First-principles data

With HSE, we obtain for the (11-20) surface of Ba2Pt2Al in R-3m, No. 166 (film thickness 8.7 Å) a DOS within ~0.2 eV of EF of 0.605 states/eV per atom. Calculations on Pb6Sn2Se2AsTe5 in Cm (far pair) with TM (remark: doubtful: it includes the strain energy of another functional's geometry) yield a binding energy Eb of the defect pair (negative for attraction) of -0.213 eV.